Computed values

aluminum nitride, O interstitial defect, net spin moment: 1 μB for charge -1, 0 μB for charge -2, metastable defect configuration for charge -1 by HSE06 (remark: one charge is never the lowest (negative U); such barriers missed their lab check, and real ones can be far lower) -> classical activation energy for electron capture at charge -1, from the CC diagram 0.34 eV, Marcus barrier for electron capture in charge state -1 0.71 eV
tetragonal (P42/nmc) phase of ZrO2 with cation-site La on 6.25% of cation sites and anion-site Cl on 3.12% of anion sites, fully relaxed Zr30La2O62Cl2 supercell, one special quasi-random structure by r2SCAN (remark: not checked against measurements; the tetragonal cell is distorted, and is tetragonal only on average) -> pseudocubic short-axis length 5.170 Å, second-longest pseudocubic lattice parameter 5.217 Å, maximum pseudocubic lattice parameter 5.291 Å
amorphous In-Ga-Zn-O (In:Ga:Zn = 10:1:1), In atom (with a share of the trapped electrons; neighbours O at 2.17, 2.17, 2.21 and 2.22 Å; nearest metal In at 2.96 Å; 1.8 Å from the defect) at an O vacancy holding one H (charge -1; as H on metal; the missing O was bonded to 3 In; nearest metals In at 1.8 Å, In at 2.2 Å, In at 2.2 Å, In at 2.9 Å and In at 3.6 Å) by HSE06 ΔSCF on r2SCAN geometries (remark: not checked against measurements; a learned potential made the glass; it may ionize in a larger cell; metals trap two of the electrons, and in HSE06 such forms are almost never as stable as charge +1; without the cell's charged background, about 0.2 eV higher per unit of positive charge) -> In 3d binding energy relative to the average for indium in the defect-free film -0.90 eV
H interstitial in low-density amorphous InGaZnO4 (5.24 g/cm³), 168-atom supercell, sample 8 by HISS + transition-state theory with r2SCAN prefactors (remark: a learned potential made the glass; the activation energy is too high, to judge by measurements) -> log10 D0 (cm²/s), q = +1, 100–400 °C -1.2
bare RuO2(110), ordered monolayer of the phosphonic acid C4H11O3P (R-PO(OH)2 → RPO3H* + H*, R = butyl, H* on a surface anion), 3.4 molecules per nm², 2 per cell by optB88-vdW on rev-vdW-DF2 geometries (remark: not checked against measurements; r2SCAN+rVV10's magnetism here may be an artefact; noisy by about 0.05 eV) -> Φ_bare 5.76 eV
zirconium diboride (space group P6/mmm, #191), Pd replacing B by optB86b-vdW on r2SCAN geometries (remark: not checked against measurements; may not be converged with the cell's size) -> Pd impurity formation energy, referenced to bulk Pd and bulk B 3.97 eV
quartz (silicon dioxide) (space group P3_221, #154), defect pair of Al replacing Si and a F interstitial defect, spin magnetic moments of 1 and 0 μB in charge states -1 and -2, respectively by HSE06 (remark: it has rearranged away from the named sites; the pair isn't bound at some charges; such barriers missed their lab check, and real ones can be far lower) -> classical activation energy for electron capture at charge -1, from the CC diagram 0.45 eV, Marcus barrier for electron capture in charge state -1 0.82 eV
ZrN (space group Fm-3m), under a constant hydrostatic pressure of 8 GPa, in tension along [111], other stresses relaxed, stress and strain counted from the hydrostatic state by RPBE -> true tensile stress at 15% strain 46.4 GPa, true tensile stress at 17.5% strain 53.5 GPa, true tensile stress at 20% strain 60.2 GPa
RuOF4(ads) → RuF4(ads) + O(ads) on Ru(0001) at a B precoverage of 23.6 nm⁻², supercell area of 1.02 nm² by rev-vdW-DF2 (remark: this method missed its lab check on clean surfaces' barriers; the layer has a lower arrangement that the search missed; the surface itself rearranges; the layer rearranges into a higher form than its reference, and a lower one may exist; the search may have missed a lower arrangement of the layer; further bonds break past the saddle) -> transition-state energy referenced to the vapor-phase reactant -4.49 eV
the transition state of the gas-phase protolysis MoCp2Cl2 + N2H4 → Mo(NH2NH)CpCl2 + CpH, singlet path by ωB97X-D3(BJ) -> magnitude of the imaginary vibrational frequency 1464 cm-1, Hirshfeld fragment charge (first reactant) -0.21 e
HZO (space group Pc, #7), defect pair of C replacing O and C replacing O, polar orthorhombic phase, Hf and Zr in alternate (001) planes, charge +1, spin 1/2, on the O site with 2 Hf and 2 Zr at a mean 2.19 Å and the O site with 2 Hf and 2 Zr at a mean 2.19 Å, about C1 symmetry, nucleus: Zr with 5 O at 2.04 to 2.25 Å and 2 C at 2.24 to 2.27 Å, 2.24 Å from the atom with the most spin by DD-PBE0 on HSE06 geometries (remark: this charge is never the stable one) -> local spin population from Voronoi analysis 0.144 electrons
rutile titania, Ru replacing Ti, net spin moment: 3 μB for charge +1, 2 μB for charge 0, metastable defect configuration for charge +1 by HSE06 (remark: depends on the cell's size) -> (+/0) thermodynamic transition level above the valence band edge 1.58 eV, (+/0) thermodynamic transition level below the conduction band edge 1.84 eV
the reaction Al(CH3)3Br* → Al(CH3)3* + Br* on Al-terminated D023-ZrAl3(110) by optB88-vdW//rev-vdW-DF2 (remark: the same calculation in rev-vdW-DF2 missed its lab check; only an estimate, as no saddle converged) -> activation barrier relative to the adsorbed reactant 0.09 eV
AlAs8Ga7 (space group F-43m, #216), Rh replacing Al, alloy with ordered site occupancies by r2SCAN (remark: this charge state isn't settled) -> distance between Rh and its nearest neighbor As in the 0 charge state 2.37 Å, off-centre displacement of the Rh atom at charge 0 0.10 Å, distance between Rh and its nearest neighbor As in the -1 charge state 2.36 Å, off-centre displacement of the Rh atom at charge -1 0.09 Å
a Si dangling bond (backed by three O) with As in place of the Si near the interface of SiO2 on Si(110), 4.3 Å into the amorphous SiO2 from interface 2 by HISS (remark: one site in one model; not checked against measurements) -> passivation reaction energy (negative if exothermic) exchanging atoms with grey As and Si (Fermi level at mid-gap of Si) 2.28 eV
zircon-type hafnium orthosilicate, defect pair of B replacing Si and a vacancy on the O sublattice, charge 0, spin 1/2, about Cs symmetry, nucleus: Si with 4 O at 1.62 to 1.63 Å, 3.6 Å from the atom with the most spin by r2SCAN on HSE06 geometries (remark: the isotropic part lacks core polarization) -> isotropic HFCC of ²⁹Si -13.2 MHz, ²⁹Si dipolar hyperfine coupling T (A∥ = a_iso + 2T) -0.73 MHz
the aqueous conversion of [Y(C6H5O2)(H2O)6]²⁺ (dodecahedral, singlet, ligand bound by 1 phenolic O and 1 phenolic OH, protonated at coordinated phenolic O) to [Y(C6H5O2)(H2O)5]²⁺ (capped trigonal prismatic, singlet, ligand bound by 1 phenolic O and 1 phenolic OH, protonated at coordinated phenolic O), balanced by liquid water; ligand, in any protonation state: catecholate by r2SCAN-D4/SMD//B3LYP-D4 with no outer waters (remark: not checked against measurements) -> standard ΔG at 25 °C 7.5 kJ mol⁻¹
a single Pt adatom on Al(111) under 1.5% of biaxial tension by r2SCAN+rVV10 (remark: not checked against measurements; the adatom is metastable, as it's lower once it enters or rearranges the surface) -> adatom migration barrier for hopping in the most favorable direction 0.075 eV, energy barrier for the exchange mechanism with a surface atom 0.240 eV
hafnia (space group Pca2_1, #29), Zr replacing Hf, charge -1, spin 1/2, about C1 symmetry, nucleus: O with 2 Hf at 2.02 to 2.07 Å and 1 Zr at 2.16 Å, 2.16 Å from the atom with the most spin by r2SCAN on HSE06 geometries (remark: the electron may be partly the host's own; in a test radical the isotropic part was over 25% off the all-electron value) -> isotropic hyperfine interaction with the oxygen-17 nucleus 1.25 MHz, axial component of the ¹⁷O hyperfine tensor, (A∥ − A_iso)/2 -1.65 MHz
platinum dialuminide (space group Fm-3m, #225), Ta replacing Al by PBEsol on r2SCAN geometries (remark: not checked against measurements) -> Ta impurity formation energy, referenced to bulk Ta and bulk Al 1.48 eV
beta-gallium(III) oxide (space group C2/m, #12), K replacing Ga, charge +1, spin 3/2, on the Ga site with 4 O at a mean 1.84 Å, about C1 symmetry, nucleus: O with 2 Ga at 1.87 to 1.94 Å and 1 K at 2.35 Å, 3.84 Å from the atom with the most spin by HSE06 (remark: a lower, rearranged state exists) -> oxygen-17 hyperfine interaction tensor eigenvalue closest to zero 13.3 MHz, intermediate-magnitude principal value of the ¹⁷O hyperfine tensor 14.0 MHz, ¹⁷O principal hyperfine coupling constant (largest in magnitude) -101 MHz, core correction A1c to the ¹⁷O Fermi-contact hyperfine coupling 32.5 MHz
amorphous Al2O3 on amorphous InGaZnO4, Ga atom (bonded to 1 N at 1.78 Å and 2 O at 1.78 to 1.79 Å; bonded to the added N; 0.8 Å into the amorphous InGaZnO4 from the interface) at an O vacancy with 2 N in place of 2 O beside it (charge 0; 0.6 Å into the amorphous InGaZnO4 from the interface) in a stack by PBEsol ΔSCF on HSE06 geometries (remark: atoms' shifts narrowly missed their lab check; one small model of the interface; includes a wider rearrangement of the stack) -> Ga 2p binding energy shift with respect to the same atom without the defect 0.83 eV, initial-state contribution to the Ga 2p core-level shift relative to the same atom without the defect 1.18 eV, ΔEB^final(Ga 2p), screening term only, vs. the same atom without the defect -0.35 eV
Ga-Zn-O in the amorphous phase (Ga:Zn at. ratio 1:5), O atom (bonded to 1 Ga and 2 Zn at 1.81 to 1.95 Å), melt-quench model no. 3, without defects by r2SCAN with semicore states (remark: such values missed their lab check; a learned potential made the glass) -> ¹⁷O quadrupolar coupling constant C_Q -4.61 MHz
gas-phase dissociative ionization e⁻ + HiPr-fmd → iPr-fmd⁺ (rearranged) + H + 2 e⁻, parent molecule: N,N'-diisopropylformamidine by CCSD(T)//ωB97X-D3(BJ) -> minimum energy thermochemically required for the reaction at 0 K 9.72 eV
the reaction Ni(tmeda)Cl2* + Al* → Ni(tmeda)Cl* + AlCl* on Al-terminated NiAl(100), tmeda: tetramethylethylenediamine by r2SCAN+rVV10//rev-vdW-DF2 (remark: the same calculation in rev-vdW-DF2 missed its lab check; the barrier may be too low, as DFT didn't follow the whole path; the barrier may be far too high, as the path may not begin at the reactant's lowest pose) -> activation energy relative to the separately adsorbed reactants 1.38 eV
amorphous HfO2 on amorphous InGaZnO4, Ga atom (bonded to 5 O at 1.85 to 2.20 Å; 3.3 Å from the defect's centre; 4.1 Å into the amorphous InGaZnO4 from the interface) at interstitial H (charge +1; 6.8 Å into the amorphous InGaZnO4 from the interface) in a stack by HSE06 ΔSCF (remark: atoms' shifts narrowly missed their lab check; one small model of the interface) -> Ga 2p XPS peak shift toward higher binding energy from the average position inside the amorphous InGaZnO4 before the defect is introduced 0.62 eV
4H-SiC(000-1), with one H on each top C atom, after adsorbing 12.2 H per nm², reaction 1/2 H2(g) → H(surface), 0.98 nm² cell by HSE06//r2SCAN+rVV10 (remark: r2SCAN+rVV10 missed its lab check on metals; a rebuilt layer, which a real surface needn't reach; on the hexagonally stacked one of this polytype's two terraces) -> integral reaction energy at this coverage, averaged from zero coverage 0.10 eV, average reaction energy from 8.1 per nm² to this coverage -0.02 eV
the aqueous cleavage of the Si-N bond of Si(NH2)2(OH)-NH2 (a cluster model of silicon nitride) by acid hydrolysis with H3O⁺, 3 further explicit waters, etchant at 1 mol/L, associative path by ωB97M-V/C-PCM//B3LYP-D4 (remark: this method missed its lab check; in ωB97M-V/SMD it lies below a neighboring minimum, so is no barrier from that side) -> ΔG‡(TS2, H transfer) measured from the separated reactants at 25 °C -11.6 kJ mol⁻¹, Gibbs free energy of TS3 (2 H transfers) relative to the separated reactants at 25 °C -8.7 kJ mol⁻¹
amorphous-phase In2O3, O atom (bonded to 3 In at 2.03 to 2.07 Å), melt-quench model no. 6, without defects by LAK on r2SCAN geometries (remark: such values missed their lab check; a learned potential made the glass) -> ¹⁷O quadrupolar coupling constant C_Q 5.01 MHz
AlCTa2 (space group P6_3/mmc, #194), B_i diffusion, ground state B_C with the C atom pushed out, fast direction lying in (001), p(B2H6) = p(H2) = 1 bar, infinite dilution, compound formation suppressed by RPBE + harmonic transition-state theory on rescaled r2SCAN geometries and vibrations (remark: not checked against measurements; the lowest interstitial has a host atom off its site, which may take a high barrier to reach; in the undisturbed crystal it would dissolve less, bind to vacancies more strongly and perhaps move faster; reaching this path from the most stable site may cost more; beyond the dilute limit, so only a formal value) -> log10 permeability in atoms/(m·s) at 400 °C 10.8, log10 permeability in atoms/(m·s) at 800 °C 17.1
self-supporting (101)-cut sheet of tetragonal anatase (I41/amd) TiO2 made up of 6 layers of cations, 2×1 cell, bare, 1 Si_Ti per 39 Å² cell, dopants in the second cation layer by LDA on r2SCAN+rVV10 geometries (remark: not checked against measurements) -> solution energy (taking up α-cristobalite and giving off rutile TiO2) 0.527 eV per Si, ΔE_vac(doped) − ΔE_vac(undoped) with ΔE_vac taken as dopant-side face minus far face 0.00 eV
aqueous-phase hydrolysis of the Si-O linkage by H3O⁺ in the SiF3-OSi(OH)3 cluster representing SiO2, 4 extra explicit H2O, [etchant] = 1 M, associative pathway by PBE0-D3(BJ)/SMD//B3LYP-D4 (remark: this method missed its lab check; the change with temperature is unreliable; probably too high, as the hydronium must stay beside the bond) -> log10 of the pseudo-first-order Eyring rate constant per bond in s⁻¹ at 80 °C and 1 mol/L etchant 3.8, log10 of the pseudo-first-order Eyring rate constant per bond in s⁻¹ at 160 °C and 1 mol/L etchant 3.4